Simulation summary

Hf4N3 (I4/mmm), (100) surface, 4.5 Å film; DFT (r2SCAN); mean nearest-neighbor separation: 2.225 Å; z_max − z_min of the slab's atomic positions: 2.522 Å; separation of the closest pair of atoms: 2.183 Å